Crystal; Symmetry; Method; Remark; Hole effective mass mh* harmonically averaged over directions [m_0]
cubic Ca3SiO5; P-43m; DFT-r2SCAN; doubtful; 2.377
rhombohedral RbClF2; R-3m; DFT (LDA); doubtful; 3.663
InPOTeSe2; P1; DFT (LDA); -; 1.025
Sr2ScAgF8; I4/mmm; MS0; doubtful; 6.628